Computed values

Formula & System & Method & Remark & Result \\
\hline
In–N bond oxidation in InCl$_2$(H$_2$O)-NH$_2$ (InN cluster model) by aqueous Br$_2$ & 3 additional explicit water molecules, 1 M etchant, stepwise oxidation & LC-ωPBE-D3(BJ)/SMD//B3LYP-D4 & this method missed its lab check; rough, as its top isn't a saddle; the metal has fewer neighbors than in many solids, so may react far more easily than its film; the metal may hold too few waters; ωB97M-V's barriers on metals are below measured ones & Gibbs energy barrier at 25 °C (largest rise from the reactants or any minimum reached first) 72.5 kJ/mol; log10 of the Eyring rate per bond in s⁻¹ (25 °C, 1 mol/L of etchant) 0.1 \\
the aqueous cleavage of the Si-O bond of Si(OSi(OH)3)F2-OSi(OH)3 (a cluster model of SiO2) by acid hydrolysis with H3O⁺ & 3 further explicit waters, etchant at 1 mol/L, an alternative to the lowest path found, associative path & r²SCAN-D4/SMD//B3LYP-D4 & this method missed its lab check; probably too high, as the hydronium must stay beside the bond & Gibbs energy barrier at 25 °C (largest rise from the reactants or any minimum reached first) 70.4 kJ/mol \\
hydrolytic cleavage of the germanium–silicon bond of the SiGe model compound Ge(SiH$_3$)(OH)$_2$-SiH$_3$ by H2O in an aqueous medium & direct pathway with no adduct intermediate, in pure water, 6 extra water molecules treated explicitly & r²SCAN-D4/SMD//B3LYP-D4 & this method missed its lab check; ωB97M-V's barriers for Ge and SiGe are far above those from measured etch rates & Gibbs energy barrier at 25 °C (largest rise from the reactants or any minimum reached first) 138.7 kJ/mol; log10 of the Eyring rate per bond in s⁻¹ (25 °C, in pure water) -11.5 \\
the aqueous cleavage of the Si-O bond of Si(OH)3-OB(OH)2 (a cluster model of borosilicate glass) by HF2⁻ with NH4⁺ & 3 further explicit waters, etchant at 1 mol/L, its parts already together, associative path & LC-ωPBE-D3(BJ)/SMD//B3LYP-D4 & this method missed its lab check & Gibbs energy barrier at 25 °C (largest rise from the reactants or any minimum reached first) 43.6 kJ/mol; log10 of the Eyring rate per bond in s⁻¹ (25 °C, 1 mol/L of preassociated etchant) 5.2 \\
reaction of the SiCN model cluster Si(CH$_3$)$_2$(NH$_2$)-NHSiH$_3$ with OH⁻ and N(CH$_3$)$_4$⁺ in water that breaks the Si–N bond & associative route in 1 M pre-associated etchant with 3 extra explicit solvent waters & PBE0-D3(BJ)/SMD//B3LYP-D4 & this method missed its lab check; ωB97M-V's Si-N barriers are far below those from measured etch rates & Gibbs energy barrier at 25 °C (largest rise from the reactants or any minimum reached first) 78.2 kJ/mol; log10 of the Eyring rate per bond in s⁻¹ (25 °C, 1 mol/L of preassociated etchant) -0.9 \\
Si(NH$_2$)$_3$-N(SiH$_3$)$_2$ + H$_2$O$_2$ (O-O intact) in aqueous solution, Si-N bond cleavage (silicon nitride cluster model) & 3 additional explicit water molecules, 1 M etchant, associative pathway, not the lowest path found & PBE0-D3(BJ)/SMD//B3LYP-D4 & this method missed its lab check; ωB97M-V's Si-N barriers are far below those from measured etch rates & Gibbs energy barrier at 25 °C (largest rise from the reactants or any minimum reached first) 83.5 kJ/mol \\
Ge(OH)$_3$-SiH$_3$ Ge-Si bond oxidation by peracetic acid (PAA) with HF in water, cluster model of SiGe & 3 additional explicit water molecules, 1 M preassociated etchant, stepwise oxidation & ωB97M-V/SMD//B3LYP-D4 & this method missed its lab check; ωB97M-V's barriers for Ge and SiGe are far above those from measured etch rates & Gibbs energy barrier at 25 °C (largest rise from the reactants or any minimum reached first, even off the path) 75.4 kJ/mol; log10 of the Eyring rate per bond in s⁻¹ (25 °C, 1 mol/L of preassociated etchant) -0.4 \\
breaking of the Ga-N bond in a cluster model of GaN, GaF$_2$(H$_2$O)-NHGa(OH)$_2$(H$_2$O), on reaction with F⁻ in the aqueous phase & microsolvated by 3 extra waters, 1 mol/L etchant, metal binds the entering ligand first & PBE0-D3(BJ)/SMD//B3LYP-D4 & this method missed its lab check; the metal has fewer neighbors than in many solids, so may react far more easily than its film; the metal may hold too few waters; ωB97M-V's barriers on metals are below measured ones; forms with a further bridge, which can be much lower, were left out & Gibbs energy barrier at 25 °C (largest rise from the reactants or any minimum reached first) 49.0 kJ/mol; log10 of the Eyring rate per bond in s⁻¹ (25 °C, 1 mol/L of etchant) 4.2 \\
the aqueous cleavage of the Si-O bond of Si(OH)3-OPO(OH)2 (a cluster model of phosphosilicate glass) by OH⁻ with N(CH3)4⁺ & 3 further explicit waters, etchant at 1 mol/L, its parts already together, associative path & r²SCAN-D4/SMD//B3LYP-D4 & this method missed its lab check & Gibbs energy barrier at 25 °C (largest rise from the reactants or any minimum reached first) 52.1 kJ/mol; log10 of the Eyring rate per bond in s⁻¹ (25 °C, 1 mol/L of preassociated etchant) 3.7 \\
In–P bond cleavage in In(OH)$_2$(H$_2$O)-PH$_2$ (a cluster model of InP) by OH⁻ in aqueous solution & with 4 extra water molecules treated explicitly, 1 mol L⁻¹ etchant, via hydrolysis & ωB97M-V/C-PCM//B3LYP-D4 & this method missed its lab check; the metal has fewer neighbors than in many solids, so may react far more easily than its film; the metal may hold too few waters; ωB97M-V's barriers on metals are below measured ones & Gibbs energy barrier at 25 °C (largest rise from the reactants or any minimum reached first) 103.2 kJ/mol; log10 of the Eyring rate per bond in s⁻¹ (25 °C, 1 mol/L of etchant) -5.3 \\
the aqueous cleavage of the Si-O bond of SiF3-OSn(OH)3 (a cluster model of a silicate of Sn) by HF2⁻ & 3 further explicit waters, etchant at 1 mol/L, associative path & ωB97M-V/SMD//B3LYP-D4 & this method missed its lab check; another path, with a much lower barrier, may be taken instead; the metal has fewer neighbors than in many solids, so may react far more easily than its film; the metal may hold too few waters; forms with a further bridge, which can be much lower, were left out & Gibbs energy barrier at 25 °C (largest rise from the reactants or any minimum reached first) 28.3 kJ/mol; log10 of the Eyring rate per bond in s⁻¹ (25 °C, 1 mol/L of etchant) 7.8 \\
aqueous germanium–hydrogen bond oxidation in the Ge(SiH$_3$)$_2$(OH)–H cluster model of SiGe with HO$_2$⁻ as the oxidizing agent & one-step oxidation pathway at c$_{etchant}$ = 1 M, model with 3 additional explicit H₂O & ωB97M-V/C-PCM//B3LYP-D4 & this method missed its lab check; probably too high, as this functional overestimates saddles with a long O-O bond; ωB97M-V's barriers for Ge and SiGe are far above those from measured etch rates & Gibbs energy barrier at 25 °C (largest rise from the reactants or any minimum reached first) 102.9 kJ/mol; log10 of the Eyring rate per bond in s⁻¹ (25 °C, 1 mol/L of etchant) -5.2 \\
cleavage of the Hf–O bond by H$_2$SO$_4$ in water for the Hf(OH)$_3$-OHf(OH)$_3$ cluster model of HfO$_2$ & 3 extra explicit H2O, [etchant] = 1 M (pre-associated), not the lowest path found, metal first coordinates the incoming group & PBE0-D3(BJ)/SMD//B3LYP-D4 & this method missed its lab check; the metal has fewer neighbors than in many solids, so may react far more easily than its film; the metal may hold too few waters; ωB97M-V's barriers on metals are below measured ones; forms with a further bridge, which can be much lower, were left out & Gibbs energy barrier at 25 °C (largest rise from the reactants or any minimum reached first) 49.6 kJ/mol \\
the aqueous cleavage of the Si-N bond of Si(NH2)3-NH2 (a cluster model of silicon nitride) by acid hydrolysis with H3O⁺ & no further explicit waters, etchant at 1 mol/L, associative path & ωB97M-V/C-PCM//B3LYP-D4 & this method missed its lab check; with so few waters the barrier may be far off; ωB97M-V's Si-N barriers are far below those from measured etch rates & Gibbs energy barrier at 25 °C (largest rise from the reactants or any minimum reached first) 57.4 kJ/mol; log10 of the Eyring rate per bond in s⁻¹ (25 °C, 1 mol/L of etchant) 2.7 \\
Si(OH)$_3$–OSiH$_3$ + H$_3$O⁺(aq) (Si–O acid hydrolysis, SiO$_2$ cluster model) & associative pathway, 4 additional explicit waters, etchant concentration 1 mol/L & ωB97M-V/SMD//B3LYP-D4 & this method missed its lab check; probably too high, as the hydronium must stay beside the bond & Gibbs energy barrier at 25 °C (largest rise from the reactants or any minimum reached first) 83.1 kJ/mol; log10 of the Eyring rate per bond in s⁻¹ (25 °C, 1 mol/L of etchant) -1.8; log10 of the second-order Eyring rate constant per bond in L mol⁻¹ s⁻¹ (25 °C, dilute limit) -1.8 \\
Si–O bond cleavage in SiF$_3$-OSi(OH)$_3$ (a cluster model of SiO$_2$) by HF$_2$⁻ in aqueous solution & associative pathway, 2 additional explicit waters, etchant concentration 1 mol/L & r²SCAN-D4/SMD//B3LYP-D4 & this method missed its lab check & Gibbs energy barrier at 25 °C (largest rise from the reactants or any minimum reached first) 26.4 kJ/mol; log10 of the Eyring rate per bond in s⁻¹ (25 °C, 1 mol/L of etchant) 8.2 \\
TiF$_3$–OTi(OH)$_3$ + H$_3$O⁺(aq) (Ti–O acid hydrolysis, TiO$_2$ cluster model) & with 3 extra water molecules treated explicitly, 1 mol L⁻¹ etchant, via hydrolysis & ωB97M-V/SMD//B3LYP-D4 & this method missed its lab check; the metal has fewer neighbors than in many solids, so may react far more easily than its film; the metal may hold too few waters; ωB97M-V's barriers on metals are below measured ones; forms with a further bridge, which can be much lower, were left out & Gibbs energy barrier at 25 °C (largest rise from the reactants or any minimum reached first) 53.2 kJ/mol; log10 of the Eyring rate per bond in s⁻¹ (25 °C, 1 mol/L of etchant) 3.5 \\
Si-O bond cleavage in Si(OH)$_3$-OH by H$_3$PO$_4$ in aqueous solution & associative pathway, 4 additional explicit waters, etchant concentration 1 mol/L & ωB97M-V/C-PCM//B3LYP-D4 & this method missed its lab check & Gibbs energy barrier at 25 °C (largest rise from the reactants or any minimum reached first) 67.5 kJ/mol; log10 of the Eyring rate per bond in s⁻¹ (25 °C, 1 mol/L of etchant) 1.0 \\
the aqueous cleavage of the Ge-Ge bond of Ge(GeH3)(OH)2-GeH3 (a cluster model of germanium) by HF2⁻ & 6 further explicit waters, etchant at 1 mol/L, associative path & PBE0-D3(BJ)/SMD//B3LYP-D4 & this method missed its lab check; ωB97M-V's barriers for Ge and SiGe are far above those from measured etch rates & Gibbs energy barrier at 25 °C (largest rise from the reactants or any minimum reached first) 117.2 kJ/mol; log10 of the Eyring rate per bond in s⁻¹ (25 °C, 1 mol/L of etchant) -7.7 \\
Ge-Si bond breaking by H2O, with assistance from NH$_3$, in the water-solvated GeH$_2$(OH)-SiH$_3$ cluster model of SiGe & 3 additional explicit water molecules, 1 M etchant, associative pathway, not the lowest path found & r²SCAN-D4/SMD//B3LYP-D4 & this method missed its lab check; ωB97M-V's barriers for Ge and SiGe are far above those from measured etch rates & Gibbs energy barrier at 25 °C (largest rise from the reactants or any minimum reached first) 119.7 kJ/mol \\
aqueous cleavage of the Ge-H bond of Ge(GeH3)3-H (a cluster model of germanium) by acid hydrolysis with H3O⁺ & direct mechanism with no adduct intermediate, 3 additional explicit waters, etchant concentration 1 mol/L & ωB97M-V/C-PCM//B3LYP-D4 & this method missed its lab check; ωB97M-V's barriers for Ge and SiGe are far above those from measured etch rates & Gibbs energy barrier at 25 °C (largest rise from the reactants or any minimum reached first) 156.3 kJ/mol; log10 of the Eyring rate per bond in s⁻¹ (25 °C, 1 mol/L of etchant) -14.6 \\
Si-Si oxidation by ClO⁻(aq) at Si(OH)F-Si (edge of H-passivated Si10 cage, Si(100) cluster model) & 3 additional explicit water molecules, 1 M etchant, stepwise oxidation & r²SCAN-D4/SMD//B3LYP-D4 & this method missed its lab check; rough, as its top isn't a saddle; only the oxidant's O transfer was searched, and its Cl transfer may be much faster & Gibbs energy barrier at 25 °C (largest rise from the reactants or any minimum reached first) 24.6 kJ/mol; log10 of the Eyring rate per bond in s⁻¹ (25 °C, 1 mol/L of etchant) 8.5 \\
cleavage of the Zr–O bond of the zirconium silicate cluster model ZrF$_3$-OSi(OH)$_3$ by HF$_2$⁻ in water & microsolvated by 3 extra waters, 1 mol/L etchant, metal binds the entering ligand first & ωB97M-V/SMD//B3LYP-D4 & this method missed its lab check; the metal has fewer neighbors than in many solids, so may react far more easily than its film; the metal may hold too few waters; ωB97M-V's barriers on metals are below measured ones; forms with a further bridge, which can be much lower, were left out & Gibbs energy barrier at 25 °C (largest rise from the reactants or any minimum reached first) 35.2 kJ/mol; log10 of the Eyring rate per bond in s⁻¹ (25 °C, 1 mol/L of etchant) 6.6 \\
the aqueous cleavage of the Si-N bond of Si(NHSiH3)2F-NHSiH3 (a cluster model of silicon nitride) by water (helped by HF) & 3 further explicit waters, etchant at 1 mol/L, an alternative to the lowest path found, associative path & r²SCAN-D4/SMD//B3LYP-D4 & this method missed its lab check; ωB97M-V's Si-N barriers are far below those from measured etch rates & Gibbs energy barrier at 25 °C (largest rise from the reactants or any minimum reached first) 48.6 kJ/mol \\